At the r2SCAN+rVV10 level, Rb2FeGaSe4 [Fddd] shows a distance between the nearest iron and selenium atoms of 2.40 Å, a distance between the nearest gallium and selenium atoms of 2.41 Å and a distance between the nearest rubidium and selenium atoms of 3.61 Å. According to r2SCAN, F11 In1 Nb2 [Ibam] has a band gap pressure coefficient of -604 meV/GPa, a theoretical slope of Eg versus the natural logarithm of volume of 9.76 eV, a theoretical aV (lowest direct gap) of 9.58 eV and an inverse volume compressibility of 16.1 GPa. At the r2SCAN+rVV10 level, I2 In1 K1 [P4/mmm] shows a modulus of the indium nuclear quadrupole coupling e²Qq/h of 2.66 MHz and a max. NQR freq. (In) of 0.444 MHz. At the r2SCAN level, hafnium pyroarsenate [C2/c] shows an electron band mass of 0.55 m₀. At the r2SCAN level, Ga1 Pd2 Sc4 Zn1 [R-3m] shows a reflectivity at 450 nm of 35 %, a reflectivity at 550 nm of 34 %, a reflectivity at 633 nm of 38 % and a reflectivity at 650 nm of 38 %. At the HSE06 level, Be1 K2 Se2 [Ibam] shows a theoretical energy band gap of 3.8 eV. According to r2SCAN, the 99Ru Mössbauer parameters of Ru1 S4 Ti2 [C2/m] has a δIS (Ru, rel. to Ru metal) of -0.66 mm/s, an e²qQ for Ru of 0.33 mm/s, a zz component of the Ru electric-field-gradient tensor in its principal axis system of 4.31 ×10²¹ V/m² and a Ru-site field-gradient asymmetry parameter of 0.39. According to r2SCAN, TmPdGe [Imm2] has a V/N of 19 Å3/atom.